DFT results

ThPb₃, thin (111)-oriented layer, about 11 Å thick, with Sn for the outermost Pb by r2SCAN meta-GGA -> work function 3.83 eV
(001) YZn₃ surface (space group Pnma, orthorhombic), 5.0 Å film by HSE06 hybrid DFT -> work function 3.23 eV
(010) SrPdNiGa₅ surface (space group Imm2, orthorhombic), 10.7 Å film by HSE12s -> work function 3.85 eV
(112̄0) CoPtGe₄ surface (space group R3̄m, rhombohedral), 8.1 Å film by r2SCAN meta-GGA -> work function 4.91 eV
(112̄0) PtCu₂Al₂ surface (space group P3m1, trigonal), 8.1 Å film by HSE06 hybrid DFT -> work function 4.68 eV
(101̄0) SrIrZn₂ surface (space group R3̄m, rhombohedral), 9.9 Å film by r2SCAN meta-GGA -> work function 3.48 eV
SrMg2PtGa (space group I4mm), (100) surface, 8.7 Å film by r2SCAN meta-GGA -> work function 3.39 eV
YGe (space group Pnma), (100) surface, 3.9 Å film by TM -> work function 2.80 eV
CuIn2Sb2 (space group P21/c), (001) surface, 8.4 Å film by HISS+SOC -> work function 4.23 eV
Ti3Rh2Pd (space group P4/mmm), (110) surface, 8.2 Å film by HSE06 hybrid DFT -> work function 4.19 eV
ZrAu2Ga (space group Fm-3m), (110) surface, 4.6 Å film by HISS -> work function 4.27 eV
(101) TaV₂W₃ surface (space group P4/mmm, tetragonal), 11.8 Å film by DFT (PBEsol) -> work function 4.04 eV
(110) NbNi₂Al₃ surface (space group P4/mmm, tetragonal), 6.0 Å film by TM -> work function 4.56 eV
MnSbTe, neutral Sb vacancy in a sheet, 36-atom cell by DFT (PBEsol) (remark: doubtful) -> work function 4.41 eV
(112̄0) Mg₄Au₃Cu surface (space group R3̄m, rhombohedral), 11.4 Å film by DFT (PBEsol) -> work function 4.07 eV
(101̄1) Ru₂Pt₃ surface (space group R3̄m, rhombohedral), 7.0 Å film by HSEsol -> work function 5.35 eV
SrRh2Zn (space group R-3m), (10-10) surface, 7.6 Å film by GAM -> work function 3.64 eV
Ti4VGe3 (space group I4/mcm), (101) surface, 11.1 Å film by HSE06 hybrid DFT -> work function 3.81 eV
(101̄1) Ti₂Au₂C surface (space group R3̄m, rhombohedral), 7.9 Å film by DFT (PBEsol) -> work function 3.81 eV
(110) La₅Ag₄Cu surface (space group P4/mmm, tetragonal), 5.2 Å film by HSE06 hybrid DFT -> work function 2.74 eV
(101̄1) WRh₃ surface (space group P6₃/mmc, hexagonal), 15.9 Å film by GAM -> work function 4.45 eV
(010) AgCu₉ surface (space group C2/m, monoclinic), 3.6 Å film by DFT (PBEsol) -> work function 4.77 eV
GeSbTe₃, point defect S_{Te} (next to 1 Ge and 2 Sb) in a sheet, 16.7% S by DFT-LDA (remark: doubtful) -> work function 5.44 eV
(112̄0) Sc₄Pd₂NiZn surface (space group R3̄m, rhombohedral), 9.2 Å film by DFT (PBEsol) -> work function 3.49 eV
(100) Co₄Pd₃ surface (space group Immm, orthorhombic), 3.9 Å film by DFT (PBEsol) -> work function 4.61 eV
(100) Rh₈Sn surface (space group I4/mmm, tetragonal), 8.1 Å film by r2SCAN meta-GGA -> work function 4.30 eV
(110) Ta₃VW₄ surface (space group P4/mmm, tetragonal), 11.2 Å film by HSEsol -> work function 5.01 eV
Zr₂Ge, thin (100)-oriented layer, about 8 Å thick by r2SCAN meta-GGA -> work function 3.59 eV
(101) Ag₄Al₃ surface (space group I4/mmm, tetragonal), 8.5 Å film by r2SCAN meta-GGA -> work function 4.14 eV
CaRhP (space group P213), (001) surface, 12.3 Å film by HSE06 hybrid DFT -> work function 3.82 eV
PtAg3 (space group R-3m), (11-20) surface, 7.0 Å film by HSE06 hybrid DFT -> work function 4.28 eV
TiSi, thin (010)-oriented layer, about 8 Å thick by r²SCAN+rVV10 -> work function 3.64 eV